[r2SCAN+rVV10 with HSE06 band edges] orthorhombic chromium monoboride (010)/cubic germanium telluride (100) interface (remark: this method failed a lab check: a barrier's change between two metals on one substrate): n-type Schottky barrier height = 0.252 eV, p-type Schottky barrier height = 0.0296 eV
[r2SCAN+rVV10 with HSE06 band edges] vanadium nitride (100)/monolayer WSi2N4 (remark: this method failed a lab check: a barrier's change between two contacts, against spectra): n-type Schottky barrier height = 0.685 eV, p-type Schottky barrier height = 2.01 eV